Simulation summary

| formula | space group | theory | incompressibility [GPa] | observed |
|---|---|---|---|---|
| cobalt triphosphide | Im-3, cubic | OFR2 | 159 | bulk modulus = 152 GPa (skutterudite) |